Simulation summary

| formula | symmetry | method | remark | result |
|---|---|---|---|---|
| ordered CsCd₀.₅Mg₀.₅IBr₂ | I4/mmm | GGA-PBEsol | doubtful | average ε_∞ 4.149; isotropically averaged refractive index n(λ → ∞) 2.037 |
| Na₂AgAsSe₄ | I4̄ | r²SCAN+D3(BJ) | doubtful | average ε_∞ 6.558; isotropically averaged refractive index n(λ → ∞) 2.561 |
| Ba₃Mg₃Sb₂AsH₃ | R3 | GGA-PBEsol | - | average ε_∞ 9.218; isotropically averaged refractive index n(λ → ∞) 3.036; extraordinary minus ordinary refractive index -0.145 |
| AlTaO4 | Cmmm | SG4 | - | average ε_∞ 4.677; isotropically averaged refractive index n(λ → ∞) 2.163 |
| MgGa₂S₂Te₂ | C2 | AK13 | - | average ε_∞ 5.408; isotropically averaged refractive index n(λ → ∞) 2.325 |
| KScTeSe | P1 | r²SCAN | - | average ε_∞ 6.414; isotropically averaged refractive index n(λ → ∞) 2.533 |
| Hf₃SnO₈ | I4̄2m | r²SCAN | - | average ε_∞ 4.672; isotropically averaged refractive index n(λ → ∞) 2.162; extraordinary minus ordinary refractive index -0.094 |
| Ga₂S₂Te | I4₁md | r²SCAN+D3(BJ)-ATM | - | average ε_∞ 5.832; isotropically averaged refractive index n(λ → ∞) 2.415; extraordinary minus ordinary refractive index -0.082 |